Simulation summary

formula, case, method, remark, result
vacuum-separated HfO2 (001) slab containing 6 cation layers and constructed from the monoclinic structure (space group P21/c), "double-sided H2O adsorption, 3 per side per 26 Å² cell", r2SCAN+rVV10, not checked against measurements; some molecules are loosely bound and turn easily; sensitive to the arrangement of H; the k-mesh can miss a band edge, "EA (bulk band edge, mean of both faces) 2.46 eV"
vacuum-separated ZrO2 (-101) slab containing 16 cation layers and constructed from the monoclinic structure (space group P21/c), uncovered surfaces, r2SCAN+rVV10, not checked against measurements; the k-mesh can miss a band edge, "EA (bulk band edge, mean of both faces) 2.41 eV"
vacuum-separated Hf0.5Zr0.5O2 (001) slab containing 6 cation layers and constructed from the monoclinic structure (space group P21/c), "alternating planes of hafnium and zirconium, subjected to a biaxial strain of -1.5%, pristine surfaces", r2SCAN+rVV10, not checked against measurements; the k-mesh can miss a band edge, "electron affinity Eea of the termination with the higher vacuum energy, using the bulk conduction band edge 3.54 eV; electron affinity E_vac − EC (bulk EC, lower of the two faces' vacuum levels) 3.42 eV"
isolated slab of 6 cation layers cleaved from bulk rutile TiO2 (P42/mnm) along the (101) plane, "(2×1) cell, peroxide-type oxygen coverage of 2 added O per 50 Å² on each side", one-shot HSE06 on r2SCAN+rVV10 orbitals and geometries, not checked against measurements; one-shot gaps come out too wide in this compound; the k-mesh can miss a band edge, average electron affinity (EA) of the top and bottom surfaces 4.13 eV; calculated band-gap energy (counting any surface states) 3.9 eV